Simulation summary

Sr2ZnSnO5 [Cmc21] was studied in r2SCAN, where its refractive indices for light polarised (along a) equals 2.007, its refractive indices for light polarised (along b) equals 1.989 and its refractive indices for light polarised (along c) equals 1.904.
Within r2SCAN, AgCd2InS4 [I-42m] is found to have a refractive indices for light polarised (across c) of 2.451 and a refractive indices for light polarised (along c) of 2.438.
LuCuS2 [P3m1] was studied in r2SCAN, where its refractive indices for light polarised (across c) equals 2.791 and its refractive indices for light polarised (along c) equals 2.741.
monoclinic LiInP2O7 [P2_1] was studied in r2SCAN, where its refractive indices for light polarised (at θ = 16° from z and φ = 0° from x) equals 1.602, its refractive indices for light polarised (along b) equals 1.611 and its refractive indices for light polarised (at θ = 74° from z and φ = 180° from x) equals 1.619.
Within r2SCAN, β-CaB4O7 is found to have a refractive indices for light polarised (along a) of 1.736, a refractive indices for light polarised (along b) of 1.739 and a refractive indices for light polarised (along c) of 1.742.
monoclinic Zn2Sn2AsP3 [C2] was studied in r2SCAN, where its refractive indices for light polarised (at θ = 12° from z and φ = 0° from x) equals 3.322, its refractive indices for light polarised (along b) equals 3.341 and its refractive indices for light polarised (at θ = 78° from z and φ = 180° from x) equals 3.367.
Within r2SCAN, AgAlGeSe4 [I-4] is found to have a refractive indices for light polarised (across c) of 2.558 and a refractive indices for light polarised (along c) of 2.591.
BaCaZr2O6 [Imm2] was studied in r2SCAN, where its refractive indices for light polarised (along a) equals 2.096, its refractive indices for light polarised (along b) equals 2.096 and its refractive indices for light polarised (along c) equals 2.094.